{"compound": "fluorite CdF2", "space_group": "Fm-3m, no. 225", "system": "(111) facet, film thickness 9.5 Å", "method": "HSE06@PBE", "theoretical band gap [eV]": 5.09, "expt.": "bulk CdF2 (Fm-3m): band gap 8.0 eV (approximate value)"}
{"compound": "ordered AlAs0.25P0.75", "space_group": "P-43m, no. 215", "method": "rSCAN", "mean electron mass [m_e]": 0.30}